Ag2Zn3O4 in Cc by DFT (r2SCAN) → magnetization M 0.0 μB per atom
Ba2LuO3(O2) in No. 123 by DFT (r2SCAN) (remark: the magnetic order is undecided) → magnetization M 0.1 μB per atom
TiW2O6 in P42/mnm by r²SCAN+U → magnetization M 0.0 μB per atom
Ba4ZnScOsMoO12 in No. 59 by r²SCAN+U+rVV10 → magnetization M 0.0 μB per atom
MgGeO3 ilmenite by DFT (r2SCAN) → magnetization M 0.0 μB per atom
Ru3Si in P21/m by DFT (r2SCAN) → magnetization M 0.0 μB per atom
AuGeNbO5 in No. 2 by DFT (r2SCAN) → magnetization M 0.0 μB per atom
Er2Al3N5 in No. 31 by DFT (r2SCAN) (remark: 4f moments left out) → magnetization M 0.0 μB per atom
RuO3 in P21 by HSE06+D3 → magnetization M 0.0 μB per atom
Cu5C2S in No. 1 by DFT (r2SCAN) → magnetization M 0.0 μB per atom
MgCoCuZn2As3 in No. 164 by r²SCAN+rVV10 → magnetization M 0.0 μB per atom
Mg3MoN4 in No. 189 by DFT (r2SCAN) (remark: the magnetic order is undecided) → magnetization M 0.0 μB per atom
Mn4VO5 in No. 87 by r²SCAN+U → magnetization M 0.0 μB per atom
Cu3VO6 in Cmc21 by r²SCAN+U → magnetization M 0.0 μB per atom
Hf2Ti6MnB18 in No. 166 by DFT (r2SCAN) → magnetization M 0.1 μB per atom
MgMn3Te4 in No. 129 by r²SCAN+rVV10 → magnetization M 0.0 μB per atom
NbWO4 in No. 109 by DFT (r2SCAN) → magnetization M 0.0 μB per atom
BaHf5Sn3 in Pbcm by DFT (r2SCAN) (remark: the magnetic order is undecided) → magnetization M 0.0 μB per atom
C2SO4F4 in No. 14 by r²SCAN+rVV10 → magnetization M 0.0 μB per atom
CaCu4O3 in No. 2 by DFT (r2SCAN) → magnetization M 0.0 μB per atom
NiFe2Cl6 in No. 122 by r²SCAN+U+rVV10 → magnetization M 1.1 μB per atom
Ir2MoO7 in No. 14 by r²SCAN+rVV10 → magnetization M 0.0 μB per atom
LiGeTe2 in No. 2 by r²SCAN+rVV10 → magnetization M 0.0 μB per atom
ScIr5PtSnB in Imm2 by DFT (r2SCAN) → magnetization M 0.0 μB per atom